β-Y2Si2O7 by HSE06 hybrid DFT => calculated band-gap energy 6.59 eV
Ba4Ce2BiNbO12 (R-3) by HSE06 hybrid DFT => calculated band-gap energy 2.62 eV
Cu15TaNb4S20 (P-4) by HSE06 hybrid DFT => calculated band-gap energy 2.67 eV
TlHf9TaO21 (P-1) by HSE06 hybrid DFT => calculated band-gap energy 3.82 eV
RbMo2O4 (P-1) by HSE06 hybrid DFT => calculated band-gap energy 0.65 eV
NbVO2(AsO4)2 (P4/n) by r2SCAN+D4 => calculated band-gap energy 2.27 eV
Rb2Cu2HfTe4 (P4_2/mcm) by r2SCAN meta-GGA => calculated band-gap energy 1.62 eV
K3SeF (Pnma) by HSE06 hybrid DFT => calculated band-gap energy 3.23 eV
Li2Mo3S4 (P-1) by HSE06 hybrid DFT => calculated band-gap energy 2.10 eV
Sr10Nb6O25 (P-6) by HSE06 hybrid DFT => calculated band-gap energy 3.51 eV
ThSi2 (P6/mmm) by r2SCAN+rVV10 => calculated band-gap energy 0.00 eV; vs experiment: band gap 0 eV (β, a metal, no gap)
NiPt6Al (Fm-3m) by r2SCAN meta-GGA => calculated band-gap energy 0.00 eV